Compound & Symmetry & System & Theory & Remark & Result \\
\hline
TlMg3In5Te12 & I-4 & Ag_i & r2SCAN+rVV10 & may include the filling of a band & Ag binding energy (one added atom) -0.24 eV \\
MgSnSe3 & Fddd & Ag_i & r2SCAN+rVV10 & in a cell of 20 atoms, may include the filling of a band & Ag binding energy (one added atom) -0.02 eV \\
Ba25SnF54 & P1 & interstitial Ag & DFT (r2SCAN) & - & Ag binding energy (one added atom) -1.05 eV; ΔV on adding one Ag atom -22.1 Å3; change in total magnetic moment of the cell on adding one Ag atom 1 Bohr magnetons \\